Computed values

SnGeO4 (I-4m2) by PBE → formation energy per atom -1.5 eV atom⁻¹
CoPtNi6Si8 (Pm) by vdW-DF-cx (remark: doubtful: it includes the strain energy of another functional's geometry) → formation energy per atom -0.5 eV atom⁻¹
SrLa2Fe2O7 (No. 107) by PBE+U → formation energy per atom -2.9 eV atom⁻¹
BaAg2Se2 (I4/mmm) by PBEsol → formation energy per atom -0.9 eV atom⁻¹